Simulation summary

Compound  Symmetry  System  Theory  Remark  Result
sinoite (disilicon dinitride oxide)  -  complex formed by a N vacancy and a B-for-Si substitution, charge 0, C1 symmetry, local vibrational mode: the highest of 2, mainly a stretch of O-B  PBEsol at r2SCAN's lattice  its lab check passed, but had no case like this; may lie within the host's longitudinal optical band  harmonic frequency 1239 cm⁻¹
polar orthorhombic (Pca21) Hf0.5Zr0.5O2 with Mg on 3.12% of the cation sites and compensating vacancies on 1.56% of the O sites  -  (001) film at -1% biaxial strain, one quasi-random Zr16Hf15MgO63 cell, uniform polarization reversal with the polar and spacer layers swapping roles  r²SCAN  not checked against measurements  energy barrier for polarization reversal 57.9 meV per formula unit; energy difference between the reversed and initial states at fixed dopant positions 20.7 meV per formula unit; spontaneous polarisation along c, taken as half the switched charge 51.7 μC/cm2
interstitial F at the Σ5 (310)[001] symmetric tilt grain boundary in fluorite NiSi2  -  one solute atom per 0.92 nm²  PBEsol  not checked against measurements; the fracture surfaces are metastable; the cut leaves faces that lie above the crystal's plain ones  solute-induced change in the work of separation per solute atom in the Rice-Wang model, lowest-energy site on either fracture surface (negative = embrittling) -1.63 eV
amorphous InGaZnO4 (cooled at 270 K/ps)  -  O atom (bonded to 1 In, 1 Ga and 1 Zn; 2.83 Å from the defect) at interstitial H (charge -1; as H on metal; nearest metals Zn at 1.7 Å, In at 1.8 Å, Ga at 2.5 Å, Zn at 3.3 Å and Zn at 3.3 Å)  r²SCAN  such values missed their lab check; a learned potential made the glass; usually not the lowest form at this charge  ¹⁷O quadrupolar coupling constant C_Q 5.15 MHz; asymmetry parameter η of the electric field gradient tensor 0.61
the reaction RuF5* + AlH2* → RuF4* + AlH2F* on Al-terminated RuAl(100)  -  -  harmonic transition-state theory on r2SCAN+rVV10//rev-vdW-DF2  the same calculation in rev-vdW-DF2 missed its lab check on barriers  log10 k_fwd (s⁻¹ per site, unit coverages) at 200 °C 2.5; log10 k_fwd (s⁻¹ per site, unit coverages) at 300 °C 4.4; log10 k_fwd (s⁻¹ per site, unit coverages) at 400 °C 5.8; base-10 logarithm of the per-site reverse rate constant in s⁻¹ at 300 °C and unit coverages -16.3
Al(N(CH3)2)I2 adspecies on the Al-terminated (110) surface of Al3Ti  -  -  rev-vdW-DF2  this method missed its lab check  surface binding energy of the adsorbate, Eb (negative if bound) -2.71 eV; ΔEf (vs. Al(s), CH4(g), NH3(g), HI(g), H2(g)) -3.03 eV
hydroxylated (0001) surface of α-Al2O3 at a bridging OH coverage of 15.3 nm⁻²  -  cell's unreacted O-H bonds (13, held in place) around the step O-H* + MoOCl4 → O-MoOCl3* + HCl, 1.4 nm² cell  PBEsol Born charges  not checked against measurements; rough, from few k-points  total IR absorption intensity of these bonds' stretches in the step's initial state (E-field along the surface normal) 86 km/mol
Mo(110) (clean) vs. a-HfO2 (6.7 OH nm⁻²)  -  initial uptake of trimethylgallium with no inhibitor, precursor at 10 Pa  transition-state theory on r2SCAN+rVV10 (no better than guessing on published processes)  this method missed its lab check on sticking probabilities; first steps on ideal surfaces, not a film's selectivity; one patch of a glass that a learned potential made; this approach missed its lab check on selectivity; uptake on Mo(110) may be too high  log10(R_Mo(110)/R_HfO2) for uptake at 150 °C 0.0; log10(R_Mo(110)/R_HfO2) for uptake at 250 °C 0.2; log10(R_Mo(110)/R_HfO2) for uptake at 350 °C 0.8
monoclinic P21/c Hf0.5Zr0.5O2 doped with 9.38% Ce on the cation sites  -  stress-free, one quasi-random Zr15Hf14Ce3O64 cell  HSE06  not checked against measurements  calculated band gap (counting any defect levels) 4.18 eV
cubic silicon  Fd-3m  substitutional Bi on the Si site at the (111) extrinsic stacking fault, charge +1  PBEsol on rescaled r2SCAN geometries (VASP)  not checked against measurements  E_seg at the site nearest the fault plane, negative for binding 0.009 eV; minimum segregation energy among sites near the fault, negative if attractive -0.068 eV
gaseous MoCp2  -  name: bis(cyclopentadienyl)molybdenum  PBE0-D3(BJ)//ωB97X-D3(BJ)  not checked against measurements  AEA 0.49 eV; E(neutral) − E(anion) at the anion's equilibrium geometry 0.56 eV
gas-phase reaction Hf(OMe)3(OiPr) → HfH(OMe)3 + Me2CO  -  -  PBE0-D3(BJ)  -  transition-state imaginary wavenumber (magnitude) 93 cm⁻¹; C···H separation in the TS structure for the bond undergoing scission 2.203 Å; Hf···O separation in the TS structure for the bond undergoing scission 2.317 Å; dTS(Hf-H), forming bond 1.909 Å
Mo(NH2)I2 adsorbed on the Mo/N-terminated (001) surface of β-Mo2N  -  -  optB88-vdW//rev-vdW-DF2  the same calculation in rev-vdW-DF2 missed its lab check; the program warned about an electronic state  ΔE_form (ref. Mo(s), HI(g), NH3(g), H2(g)) -4.73 eV
V_O in a-In-Ga-Zn-O (In:Ga:Zn = 1:2:1)  -  171-atom sample no. 1  r2SCAN + transition-state theory  a learned potential made the glass; not checked against measurements  activation energy for defect diffusion (charge +2, 100–400 °C) 1.63 eV; log10 D0 (cm²/s), q = +2, 100–400 °C -0.1
anatase TiO2 with 1 Lu for Ti and 1 F for O in 8 formula units  -  lowest arrangement found, stress-free, space group Cmm2, the ideal anatase cell's axes a ≤ b, single domain at 0 K and fixed strain  PBEsol  the same calculation in r2SCAN+rVV10 missed its lab check; the cell is polar, so this may be a frozen ferroelectric's response  ⟨εs⟩ 75.7; static εr (E ∥ a) 48.7; static dielectric constant along b 155; static relative permittivity along the c axis 23.9
scandium-doped GaN, hexagonal BN-like polymorph with planarity enforced, 16.7% cation-site doping  -  clamped to the wurtzite phase's (0001) plane at +3% biaxial strain, one quasi-random Ga40Sc8N48 cell  r2SCAN+rVV10  not checked against measurements  lattice parameter a 3.332 Å; c-axis lattice constant 4.697 Å
gas-phase ion-pair formation e⁻ + SiEt2 → SiEt⁺ + C2H5⁻ + e⁻  -  -  CCSD(T)//ωB97X-D3(BJ)  not checked against measurements  reaction threshold energy from thermochemistry at 0 K 10.03 eV
reaction Ir(acac)3* → Ir(CH3C(O)CC(CH3)O)(acac)2* + H* on Ir(111) precovered with 23.6 B per nm²  -  1.61 nm² cell, acac: acetylacetonate  harmonic transition-state theory on RPBE//rev-vdW-DF2  the surface itself rearranges; the layer rearranges into a higher form than its reference, and a lower one may exist; the search may have missed a lower arrangement of the layer  base-10 logarithm of the per-site reverse rate constant in s⁻¹ at 300 °C and unit coverages -6.8
gas-phase ion-pair formation e⁻ + Mo(CO)5(PMe3) → Mo(CO)4(PMe3)⁻ + CO⁺ + e⁻  -  -  ωB97M-V//ωB97X-D3(BJ)  not checked against measurements  reaction threshold energy from thermochemistry at 0 K 14.58 eV
missing O atom near the interface of an Al2O3 film on GaN(0001)  -  2.7 Å into the amorphous Al2O3 from interface 1, the Ga face, (0001), of GaN against Al2O3, total charge 0, reaction: the O vacancy + H2 → 2 H on its cations  HISS + transition-state theory with a kT/h prefactor  one path at one site in one model; not checked against measurements  log10 of the backward rate constant in s⁻¹, including ZPE correction, at 125 °C -9.1; log10 of the backward rate constant in s⁻¹, including ZPE correction, at 400 °C 0.1
bare (110) face of tungsten  -  reaction MoOF4 → MoOF3* + F* at a full inhibitor layer of acetylacetone (enol) (bound by Hacac → C5H7O2* + ½ H2; 2.7 per nm²), 1.48 nm² cell, gas at 10 Pa  transition-state theory on optB88-vdW//r2SCAN+rVV10  not checked against measurements; other bonds change too; the adsorbed precursor is ionized, so this holds only at about one per cell; the product can fall back, so it assumes a further step that takes 1 s; with estimated vibrations  log10(r_net / s⁻¹) per site at 250 °C, competing reactions neglected 2.8; log10(r_net / s⁻¹) per site at 400 °C, competing reactions neglected -0.9; log10(r_net / s⁻¹) per site at 550 °C, competing reactions neglected -3.2
the gas-phase dissociative electron attachment e⁻ + Hf(SMe)4 → Hf(SMe)3⁻ + SMe  -  -  r2SCAN-D4//ωB97X-D3(BJ)  not checked against measurements; a ground state's spin is unsure  reaction threshold energy from thermochemistry at 0 K 3.24 eV
amorphous gallium zinc oxide with an atomic Ga:Zn ratio of 1:1  -  O atom (bonded to 3 Ga; 3.57 Å from the defect) at interstitial H (charge +1; as a hydroxyl; nearest metals Ga at 2.3 Å, Zn at 2.3 Å, Ga at 2.4 Å, Ga at 2.6 Å and Zn at 2.8 Å)  LAK on r2SCAN geometries  such values missed their lab check; a learned potential made the glass  ¹⁷O quadrupolar coupling constant C_Q 5.77 MHz
gas-phase reaction In(SiH3)Cl2 → InCl2 + SiH3  -  -  ωB97M(2)//PBE0-D3(BJ)  not checked against measurements  bond-breaking enthalpy at 298 K 261.2 kJ mol⁻¹
Si0.5Ge0.5(100)-(2×1), with one H on each dimer atom  -  C atom (in C2H5Zn; bonded to 2 H, C and Zn) of reacted ZnEt2 (split into C2H5Zn (on Ge) and C2H5 (on Si)), coverage 0.82 per nm²  r2SCAN+rVV10  one random arrangement of the alloy; other products may be lower  bond length d(C-H) 1.10 Å; bonded C–C distance 1.53 Å; bond length d(C-Zn) 1.94 Å; vertical distance above the highest heavy atom of the adsorbate-free surface 4.2 Å
cubic carbon  Fd-3m  substitutional Sc impurity, in its lowest form at each charge  DD-r2SCAN  -  minimum principal component of the elastic dipole tensor for q = 0 (positive = expansive) 24.4 eV; P2 (q = 0), elastic dipole tensor eigenvalue with P1 ≤ P2 ≤ P3 (positive for expansion) 36.2 eV; largest eigenvalue of the defect force-dipole tensor at charge 0 (positive when the defect expands the lattice) 53.8 eV
low quartz (silica)  -  vanadium-for-Si substitution, in its lowest form at each charge  HSE06  the supercell may bias an open shell's anisotropy; not checked against measurements  minimum principal component of the elastic dipole tensor for q = 0 (positive = expansive) 0.1 eV; P2 (q = 0), elastic dipole tensor eigenvalue with P1 ≤ P2 ≤ P3 (positive for expansion) 1.0 eV; largest eigenvalue of the defect force-dipole tensor at charge 0 (positive when the defect expands the lattice) 5.5 eV
amorphous Al2SiO5  -  one He atom, at one cell's bottleneck, in a ring of 3 Al, 2 Si and 5 O atoms, centred 1.78 Å from the nearest atom of the undisturbed glass, closest contact He to O 2.06 Å, at the transition state  r2SCAN+rVV10  a learned potential made the glass  He Bader charge -0.04 e; displacement of the most displaced atom of the amorphous host 0.31 Å; E_strain (glass) 0.25 eV
amorphous gallium zinc oxide with an atomic Ga:Zn ratio of 1:5  -  O atom (bonded to 1 Ga and 2 Zn; 3.77 Å from the defect) at interstitial H (charge +1; as a hydroxyl; nearest metals Zn at 2.4 Å, Zn at 2.6 Å, Zn at 2.6 Å, Zn at 3.0 Å and Ga at 3.0 Å)  HSE06 on r2SCAN geometries  such values missed their lab check; a learned potential made the glass  ¹⁷O quadrupolar coupling constant C_Q 4.23 MHz
tetragonal niobium trialuminide  I4/mmm  interstitial H (H_i) diffusion  r2SCAN+rVV10 on rescaled r2SCAN geometries  not checked against measurements  migration energy for three-dimensional diffusion excluding zero-point energy 1.03 eV; ZPE-corrected 3D migration barrier (ZPE from r2SCAN) 1.02 eV
HfSiO4 with an amorphous structure  -  one triplet O2 molecule, at one cell's bottleneck, in a ring of 3 Hf, 4 Si and 7 O atoms, centred 1.56 Å from the nearest atom of the undisturbed glass, closest contact O to O 2.44 Å  transition-state theory on r2SCAN+rVV10  not checked against measurements; a learned potential made the glass; the search can miss sites where the gas takes an electron or reacts; uncertain by an order of magnitude or more; a real film may be far more permeable  log10 of that cell's dilute-gas permeability in mol/(m s Pa) at 25 °C -39.8; log10 of that cell's dilute-gas permeability in mol/(m s Pa) at 200 °C -30.7; log10 of that cell's dilute-gas permeability in mol/(m s Pa) at 400 °C -26.1; log10 of that cell's dilute-gas permeability in mol/(m s Pa) at 900 °C -21.3
gaseous (CH3)2NCH2CH2N(CH2)CH3  -  -  ωB97M-V//ωB97X-D3(BJ)  not checked against measurements  adiabatic ionisation energy 5.13 eV